Computed values

[PBEsol] double perovskite Ba2ZnMoO6, at p = 4 GPa: ε(0) = 32.4
[HSE06@PBE] Ga2SeS, sheet (remark: doubtful): electron affinity (EA) = 3.53 eV
[PBEsol] Sr2TiRuO6 (space group P4/mmm), +1.5% uniaxial deformation along [100]: density of states within about 0.2 eV of the Fermi energy = 0.367 states/eV per atom
[MACE-MPA-0 (machine-learned potential)] Pb3Se2Te (space group P-3m1), -1.5% isotropic strain within the (0001) plane: lowest zone-center optical phonon frequency (negative if imaginary) = 38.16 1/cm